DFT results

1. alpha-platinum(IV) oxide (P6_3mc, hexagonal), excess electron self-trapped as a small polaron: r²SCAN+rVV10 (remark: no self-trapped carrier was found) trapping energy E_trap 0.00 eV
2. CuPt-ordered Ga2AsP, excess electron self-trapped as a small polaron: r2SCAN meta-GGA (remark: no self-trapped carrier was found) trapping energy E_trap 0.00 eV
3. o-silicon phosphide, excess electron self-trapped as a small polaron: r²SCAN+rVV10 (remark: no self-trapped carrier was found) trapping energy E_trap 0.00 eV
4. Cu2CdGeSe3S (Cm, monoclinic), hole trapped by its own lattice distortion: r2SCAN meta-GGA (remark: no self-trapped carrier was found) trapping energy E_trap 0.00 eV
5. MgSnAsP (I2_12_12_1, orthorhombic), excess electron self-trapped as a small polaron: r²SCAN+rVV10 (remark: no self-trapped carrier was found) trapping energy E_trap 0.00 eV
6. SrMg2S3 (P-3m1), self-trapped electron: r2SCAN meta-GGA (remark: no self-trapped carrier was found) trapping energy E_trap 0.00 eV
7. Bi2In4S9 (P-3c1, trigonal), excess electron self-trapped as a small polaron: r2SCAN meta-GGA (remark: no self-trapped carrier was found) trapping energy E_trap 0.00 eV
8. Ga4Sb3As (I-42m, tetragonal), excess electron self-trapped as a small polaron: r²SCAN+rVV10 (remark: no self-trapped carrier was found) trapping energy E_trap 0.00 eV
9. stannite-type CuZn2GaS4, hole trapped by its own lattice distortion: r2SCAN meta-GGA (remark: no self-trapped carrier was found) trapping energy E_trap 0.00 eV
10. stannite CCdTS, hole trapped by its own lattice distortion: r2SCAN meta-GGA (remark: no self-trapped carrier was found) trapping energy E_trap 0.00 eV
11. Ruddlesden–Popper Ba3Zr2O7, hole trapped by its own lattice distortion: r2SCAN meta-GGA trapping energy E_trap 0.53 eV, level energy relative to the VBM (E − E_VBM) 1.59 eV, lattice distortion energy 1.06 eV, hopping activation energy E_a 0.10 eV
12. Ba5Pt2O9 (P321), self-trapped hole: r2SCAN meta-GGA trapping energy E_trap 0.39 eV, level energy relative to the VBM (E − E_VBM) 1.02 eV, lattice distortion energy 0.63 eV